PET-OMAD-S (machine-learned potential) gives Zn5Te2SSe2 (P1) (P1 order with 61% unlike pairs) an energy relative to the P1 order with 67% unlike pairs of -0.136 meV/atom.
GFN1-xTB (tight binding) predicts that In5As2P2Sb (P1, triclinic) (P1 order with 56% unlike pairs) has an energy relative to the P1 order with 67% unlike pairs of 3.015 meV/atom.